Simulation summary

LDA gives Hf₃Cu₄As₂ (P6̄2m, #189) a volume of 14.7 Å³/atom.
PET-OMat-S (machine-learned potential) predicts that Pb₂Mg₃S₄Se (Imm2, #44) has a lowest optical phonon at the zone centre (negative if imaginary) of -38.69 cm⁻¹.
PBEsol predicts that nickel monoaluminide (R3̄m, #166) has an elastic Debye temperature of 489.9 K.
vdW-DF-C09 predicts that Zr₂WTiSi₄ (Pm, #6) (-2.4% [100] uniaxial strain, lateral dimensions fixed) has a density of states within about 0.2 eV of the Fermi level of 0.542 states/eV per atom.
TPSS predicts that Ag₃Cu₃In₂ (Pmm2, #25) (-2% strain applied along the [100] axis) has a density of states within about 0.2 eV of the Fermi level of 0.296 states/eV per atom.
PBE predicts that ordered Sn₀.₅Ge₀.₂₅Si₀.₂₅ (R3m, #160) has a density of states within about 0.2 eV of the Fermi level of 0.173 states/eV per atom and a mean Fermi velocity of 4.864 10⁵ m/s.
PBEsol predicts that ordered Ge₁.₅Si₁.₅N₄ (P6̄, #174) (-3% strain applied along the [112̄0] axis) has a lattice constant c of 3.006 Å, a density of 4.379 g/cm³, a mean distance to the nearest neighbour of 1.758 Å, a shortest distance from N to its first shell of neighbours of 1.722 Å, a longest distance from N to its first shell of neighbours of 1.853 Å and a mean transverse strain of 0.866 %.
r2SCAN predicts that KScHf₂O₆ (Amm2, #38) has a calculated band gap of 3.90 eV.
PBE+U gives TiSi₃O₈ (C2/m, #12) a calculated smallest direct gap of 2.306 eV.
PBE+D3(BJ)-ATM gives AgGaSSe (P3m1) (on the lattice of InGaSSe) a density of states within about 0.2 eV of the Fermi level of 0.715 states/eV per atom.
SevenNet-0 (machine-learned potential) gives Ba₂NbZrO₆ (P4/mmm, #123) an elastic constant C44 of 64.66 GPa.
PBE+D3(BJ) gives NbMo2VS8 (P-6m2) a density of states within about 0.4 eV of the Fermi level of 0.318 states/eV per atom, a spin polarisation near the Fermi level of -14.63 % and a largest spin moment on one atom of 0.761 μB.